Simulation summary

Os2Si2U [No. 139], NSP calculation by DFT (r2SCAN) -> crystal density 13.74 g/cm^3, crystal binding energy relative to isolated atoms 6.78 eV/atom, N(EF) 0.549 per eV per atom